First-principles data

* BaCl2·H2O (Pnma): r²SCAN VB1–VB2 splitting 0.03 eV
* Ca-Fe-Ir compound Ca2FeIr2 (Immm): r2SCAN + spin-orbit coupling magnetocrystalline anisotropy constant 0.076 MJ/m³, E_MAE 0.048 meV per magnetic atom
* Se (selenium) (Cc): r2SCAN+rVV10 n-type DOS effective mass 1.8 m0, Nc at room temperature 5.9e+19 cm⁻³, energy separation between the two lowest conduction bands 0.21 eV, hole mass 1.3 m0, mdh* 2.5 m0, effective DOS Nv (T = 300 K) 9.9e+19 cm⁻³; vs experiment: Se (trigonal, P3121): hole mass 1.4 m_e (density-of-states)
* rubidium cobalt rhodium selenide RbCoRhSe3 (P21/m): r²SCAN shortest Co–Se distance 2.36 Å, shortest Rh–Se distance 2.47 Å, shortest Rb–Se distance 3.43 Å